Simulation summary

CaF2 (space group Fm-3m), Cu substituting for Ca, 1 in 8 by vdW-DF2 (remark: doubtful: it includes the strain energy of another functional's geometry) -> substitution energy 8.45 eV
Ca₅Ir₃O₁₂ (space group P6̄2m, no. 189), strontium atom occupying a calcium lattice site (6-fold site), 1 in 10 by vdW-DF2 (remark: doubtful: it includes the strain energy of another functional's geometry) -> substitution energy 0.23 eV
LaScGa₂ (space group P4/mmm, no. 123), strontium atom occupying a lanthanum lattice site, 1 in 8 by SevenNet-0 (machine-learned potential) -> substitution energy 0.59 eV
Zn₃Mo₂O₉ (space group P2₁/m, no. 11), bismuth atom occupying a molybdenum lattice site (site 2 of 2), 1 in 4 by DFT (r2SCAN) -> substitution energy 7.95 eV
La₂Rh₃CuGa₄ (space group P4̄m2, no. 115), indium atom occupying a gallium lattice site (site 2 of 3), 1 in 16 by r2SCAN+SOC -> substitution energy 0.49 eV
Sr₃HfV₂O₉ (space group P3̄m1, no. 164), bismuth atom occupying a vanadium lattice site, 1 in 4 by DFT-LDA (remark: doubtful: it includes the strain energy of another functional's geometry) -> substitution energy 5.83 eV
Pd₂In (space group Pnma, no. 62), nickel atom occupying a palladium lattice site (site 1 of 2), 1 in 16 by r2SCAN+rVV10 -> substitution energy 0.99 eV
FeNi5 (space group Amm2), Au substituting for Fe, 1 in 6 by PET-OMat-S (machine-learned potential) -> substitution energy 0.88 eV
MgPt₃O₆ (space group Cmmm, no. 65), scandium atom occupying a magnesium lattice site, 1 in 4 by DFT-LDA (remark: doubtful: it includes the strain energy of another functional's geometry) -> substitution energy -1.90 eV
Ti₃Ru₂Cu (space group P4/mmm, no. 123), palladium atom occupying a copper lattice site, 1 in 4 by PET-OMat-S (machine-learned potential) -> substitution energy -0.85 eV
ZrFeZn₄ (space group F4̄3m, no. 216), ruthenium atom occupying an iron lattice site, 1 in 4 by DFT (PBEsol) -> substitution energy -1.27 eV
Mn₄RuCo₃ (space group Pmmm, no. 47), copper atom occupying a cobalt lattice site (site 1 of 2), 1 in 12 by DFT (r2SCAN) -> substitution energy 0.15 eV
PtSSe, bromine atom occupying a selenium lattice site in a sheet, 1 in 12 by hybrid DFT (HSE06) (remark: doubtful: a missing or small moment may come from starting with too little spin, or none) -> substitution energy 1.46 eV
L12 TiAl₃, iridium atom occupying an aluminum lattice site, 1 in 24 by r2SCAN+rVV10 -> substitution energy -2.18 eV
HfZrAsP (space group P63mc), Cl substituting for P, 1 in 8 by r2SCAN+SOC (remark: doubtful: it includes the strain energy of another functional's geometry) -> substitution energy 2.15 eV
ScAgZnAl (space group F4̄3m, no. 216), tin atom occupying an aluminum lattice site, 1 in 8 by PET-OMat-S (machine-learned potential) -> substitution energy 0.48 eV